DFT results

Task: estimate the r2SCAN+SOC result for Ga2CuAuTe3Se [Cm].
Answer: formation energy referenced to the I-42m phases of AuCuGa2Te4 and AuCuGa2Se4 10.26 meV per atom